{"compound": "orthorhombic Cs3NbO4", "space_group": "Imm2", "method": "HSE06", "calculated VBM–CBM gap [eV]": 4.76}